Simulation summary

Formula  Space group  System  Functional  Result
Sc2ZrO(10-10)  P63/mmc  13.6 Å film  r2SCAN  N(E) within ~0.2 eV of EF 0.927 states/eV per atom
Sb2As2Te3  Pm  -  rev-vdW-DF2  N(E) within ~0.4 eV of EF 0.187 states/eV per atom; enthalpy of mixing ΔH_mix from the R-3m end members Sb4Te3 and As4Te3 5.050 meV atom⁻¹
Bi3InSb2Te9  Cm  -  rVV10  formation energy -0.19 eV atom⁻¹
Ta3S2  I4/mmm  neutral O in an interstitial position, 25-atom cell  HSE06+D3(BJ)  N(E) within ~0.4 eV of EF 0.435 states/eV per atom